{"compound": "interstitial Na in amorphous La₂O₃", "system": "EF halfway between the valence and conduction band edges", "method": "DD-PBE0 on r2SCAN geometries", "remark": "not checked against measurements; a learned potential made the glass", "most stable charge state [e]": 1}
{"compound": "the reaction CC(O)CHC(C)O* → CC(O)CHCO* + C* on Mo(111)", "method": "harmonic transition-state theory on optB88-vdW//rev-vdW-DF2", "remark": "the same calculation in rev-vdW-DF2 missed its lab check on barriers", "log10 of the forward rate constant in s⁻¹ (200 °C)": 3.1, "log10 of the forward rate constant in s⁻¹ (300 °C)": 5.0, "log10 of the forward rate constant in s⁻¹ (400 °C)": 6.3, "log10 of the backward rate constant in s⁻¹ (300 °C, per site at unit coverages)": 2.5}
{"compound": "clean Si(111)-2×2 with adatoms", "system": "band of the rock of PH2 bonded to Si (one mode per cell) at the reacting site after the step PH3(g) → PH2* + H* (at an adatom and the nearest rest atom (bare Si and bare Si)), slab model with a cell area of 1.5 nm²", "method": "DFT (PBEsol)", "remark": "not checked against measurements; the product may have lower forms; rough, from few k-points", "infrared intensity (per cell, summed over both in-plane directions) [km/mol]": 83}
{"compound": "the reaction ZrCl2* → ZrCl* + Cl* on Si-terminated ZrSi2(021) (axes c < a < b)", "method": "optB88-vdW//rev-vdW-DF2", "remark": "the same calculation in rev-vdW-DF2 missed its lab check; the barrier may be too low, as DFT didn't follow the whole path", "activation barrier from the adsorbed reactant [eV]": 0.85}